Computed values

Compound  Functional  Remark  Result
individual gold atom adsorbed on the (0001) surface of titanium under an equibiaxial compressive strain of 1.5%  transition-state theory on RPBE with PBEsol's prefactor  not checked against measurements  rate per path of hopping in the easiest direction (25 °C) 6.1e+10 s⁻¹
single Sn atom adsorbed on Cu(111)  transition-state theory on PBEsol with r2SCAN+rVV10's prefactor  the same calculation in r2SCAN+rVV10 missed its lab check on barriers; only a scale, as the barrier is under 3 kT  rate per path of hopping in the easiest direction (25 °C) 1.9e+11 s⁻¹; rate per path of hopping in the easiest direction (100 °C) 2.7e+11 s⁻¹; rate per path of hopping in the easiest direction (250 °C) 4.2e+11 s⁻¹; rate per path of hopping in the easiest direction (400 °C) 5.2e+11 s⁻¹
single Al atom adsorbed on Rh(111)  transition-state theory on r2SCAN+rVV10 with PBEsol's prefactor  this method missed its lab check on barriers; the slab's magnetism may be an artefact  rate per path of hopping in the easiest direction (25 °C) 1.1e+09 s⁻¹; rate per path of hopping in the easiest direction (100 °C) 5.7e+09 s⁻¹; rate per path of hopping in the easiest direction (250 °C) 3.7e+10 s⁻¹; rate per path of hopping in the easiest direction (400 °C) 1.1e+11 s⁻¹
single Rh atom adsorbed on Pd(111)  transition-state theory on PBEsol  the same calculation in r2SCAN+rVV10 missed its lab check on barriers; only a scale, as the barrier is under 3 kT  rate per path of hopping in the easiest direction (250 °C) 2.6e+11 s⁻¹; rate per path of hopping in the easiest direction (400 °C) 4.2e+11 s⁻¹
individual gold atom adsorbed on the (0001) surface of ruthenium under an equibiaxial compressive strain of 3%  transition-state theory on RPBE with r2SCAN+rVV10's prefactor  not checked against measurements  rate per path of hopping in the easiest direction (25 °C) 4.6e+10 s⁻¹
individual titanium atom adsorbed on the (111) surface of iridium under an equibiaxial compressive strain of 1.5%  transition-state theory on r2SCAN+rVV10  not checked against measurements  rate per path of hopping in the easiest direction (25 °C) 770000 s⁻¹; rate per path of hopping in the easiest direction (100 °C) 1.7e+07 s⁻¹; rate per path of hopping in the easiest direction (250 °C) 5.7e+08 s⁻¹; rate per path of hopping in the easiest direction (400 °C) 4e+09 s⁻¹
individual silver atom adsorbed on the (111) surface of platinum under an equibiaxial compressive strain of 3%  transition-state theory on r2SCAN+rVV10  not checked against measurements; the program warned about an electronic state; only a scale, as the barrier is under 3 kT  rate per path of hopping in the easiest direction (100 °C) 7.4e+10 s⁻¹; rate per path of hopping in the easiest direction (250 °C) 1.7e+11 s⁻¹; rate per path of hopping in the easiest direction (400 °C) 2.7e+11 s⁻¹
single Ru adatom on the Ta(110) surface whose outermost layer is one-quarter Mn  transition-state theory on PBEsol  not checked against measurements; the clean slab's structure differs between functionals; the added element's arrangement is assumed  rate per path of hopping in the easiest direction (25 °C) 1.7e-08 s⁻¹; rate per path of hopping in the easiest direction (100 °C) 0.00020 s⁻¹; rate per path of hopping in the easiest direction (250 °C) 8.6 s⁻¹; rate per path of hopping in the easiest direction (400 °C) 3200 s⁻¹
Mo₁ on 1.5% biaxially strained (tensile) graphene  transition-state theory on PBEsol  the same calculation in r2SCAN+rVV10 missed its lab check on barriers; assumes that the spin changes freely along the path; functionals disagree on its spin; the prefactor is assumed, and may be tenfold off  rate per path of hopping in the easiest direction (25 °C) 6600 s⁻¹; rate per path of hopping in the easiest direction (100 °C) 520000 s⁻¹; rate per path of hopping in the easiest direction (250 °C) 8.4e+07 s⁻¹; rate per path of hopping in the easiest direction (400 °C) 1.5e+09 s⁻¹
one adsorbed Sn atom on the bare (110) surface of RuAl  transition-state theory on rev-vdW-DF2  the same calculation in r2SCAN+rVV10 missed its lab check on barriers  rate per path of hopping in the easiest direction (25 °C) 6.1 s⁻¹; rate per path of hopping in the easiest direction (100 °C) 1400 s⁻¹; rate per path of hopping in the easiest direction (250 °C) 740000 s⁻¹; rate per path of hopping in the easiest direction (400 °C) 2.4e+07 s⁻¹
a single W adatom on Al(111) under 1.5% of biaxial compression  transition-state theory on r2SCAN+rVV10  not checked against measurements; the adatom is metastable, as it's lower once it enters or rearranges the surface; the prefactor is assumed, and may be tenfold off; only a scale, as the barrier is under 3 kT  rate per path of hopping in the easiest direction (250 °C) 7.4e+11 s⁻¹; rate per path of hopping in the easiest direction (400 °C) 1.7e+12 s⁻¹
a single W adatom on Mo(110) with Ag in a quarter of its top layer  transition-state theory on r2SCAN+rVV10  not checked against measurements; the adatom is metastable, as it's lower once it enters or rearranges the surface; the added element's arrangement is assumed  rate per path of hopping in the easiest direction (25 °C) 3.2e-17 s⁻¹; rate per path of hopping in the easiest direction (100 °C) 2e-11 s⁻¹; rate per path of hopping in the easiest direction (250 °C) 8.4e-05 s⁻¹; rate per path of hopping in the easiest direction (400 °C) 0.39 s⁻¹
a single Sb adatom on Si(100)-(2×1), with one H on each dimer atom  transition-state theory on PBEsol with r2SCAN+rVV10's prefactor  the same calculation in r2SCAN+rVV10 missed its lab check on barriers  rate per path of hopping in the easiest direction (25 °C) 8.9e-14 s⁻¹; rate per path of hopping in the easiest direction (100 °C) 1.4e-08 s⁻¹; rate per path of hopping in the easiest direction (250 °C) 0.012 s⁻¹; rate per path of hopping in the easiest direction (400 °C) 24 s⁻¹
one adsorbed H atom on the bare (110) surface of NiAl  transition-state theory on RPBE with r2SCAN+rVV10's prefactor  the same calculation in r2SCAN+rVV10 missed its lab check on barriers  rate per path of hopping in the easiest direction (25 °C) 4.3e+09 s⁻¹; rate per path of hopping in the easiest direction (100 °C) 2.1e+10 s⁻¹; rate per path of hopping in the easiest direction (250 °C) 1.4e+11 s⁻¹; rate per path of hopping in the easiest direction (400 °C) 3.8e+11 s⁻¹
a single Ti adatom on Ni(111) under 1.5% of biaxial compression  transition-state theory on r2SCAN+rVV10 with RPBE's prefactor  not checked against measurements  rate per path of hopping in the easiest direction (25 °C) 6.5e+10 s⁻¹; rate per path of hopping in the easiest direction (100 °C) 1.4e+11 s⁻¹
lone Sb adatom on the H-terminated 4H-SiC(0001) surface, one H per top-layer Si  transition-state theory on PBEsol with r2SCAN+rVV10's prefactor  the same calculation in r2SCAN+rVV10 missed its lab check on barriers; it may desorb before it hops; it has partly or wholly broken a bond of the surface  rate per path of hopping in the easiest direction (25 °C) 8.1e-19 s⁻¹; rate per path of hopping in the easiest direction (100 °C) 1.9e-12 s⁻¹; rate per path of hopping in the easiest direction (250 °C) 3.5e-05 s⁻¹; rate per path of hopping in the easiest direction (400 °C) 0.37 s⁻¹